At the LDA level, a sheet of CoCl2 (+3.6% biaxial strain in its plane) (remark: without LO-TO splitting) shows a highest phonon wavenumber at q = 0 (without LO–TO splitting) of 244 cm⁻¹.
According to EAM (force field), tetragonal TiCoAl2 [P4/mmm, tetragonal] (remark: without LO-TO splitting) has a highest phonon wavenumber at q = 0 (without LO–TO splitting) of 317 cm⁻¹.
According to PBE, orthorhombic AlCu [Pmmn, orthorhombic] (remark: without LO-TO splitting) has a highest phonon wavenumber at q = 0 (without LO–TO splitting) of 333 cm⁻¹.
According to PET-OMat-S (machine-learned potential), monoclinic ordered Ge0.125Si0.875 [Pm, monoclinic] (sheared by +3% between the [010] and [100] axes) (remark: without LO-TO splitting) has a highest phonon wavenumber at q = 0 (without LO–TO splitting) of 495 cm⁻¹.
According to PBEsol, monoclinic La2GeSiO7 [Cm, monoclinic] (remark: without LO-TO splitting) has a highest phonon wavenumber at q = 0 (without LO–TO splitting) of 952 cm⁻¹.
At the PBE level, hexagonal Co2PBr [P-6m2, hexagonal] ((0001) plane strained biaxially by -1.5%) (remark: without LO-TO splitting) shows a highest phonon wavenumber at q = 0 (without LO–TO splitting) of 417 cm⁻¹.
According to r2SCAN, monoclinic Sn2PbSi [P2_1/m, monoclinic] (same cell size and shape as Sn2GeSi) (remark: without LO-TO splitting) has a highest phonon wavenumber at q = 0 (without LO–TO splitting) of 269 cm⁻¹.
According to GFN1-xTB (tight binding), In4AlP5 [R3m] (remark: without LO-TO splitting) has a highest phonon wavenumber at q = 0 (without LO–TO splitting) of 371 cm⁻¹.
According to CHGNet 0.3.0 (machine-learned potential), orthorhombic SrMn2O3 [Cmmm, orthorhombic] (remark: without LO-TO splitting) has a highest phonon wavenumber at q = 0 (without LO–TO splitting) of 474 cm⁻¹.
At the PBEsol level, orthorhombic Cu3Co [Pmm2, orthorhombic] (remark: without LO-TO splitting) shows a highest phonon wavenumber at q = 0 (without LO–TO splitting) of 275 cm⁻¹.
At the PBE+D3(BJ) level, monoclinic ZrPtSe4 [P2/m, monoclinic] (remark: without LO-TO splitting) shows a highest phonon wavenumber at q = 0 (without LO–TO splitting) of 241 cm⁻¹.
At the PBEsol level, monoclinic In2GaAlP4 [Cm, monoclinic] (remark: without LO-TO splitting) shows a highest phonon wavenumber at q = 0 (without LO–TO splitting) of 425 cm⁻¹.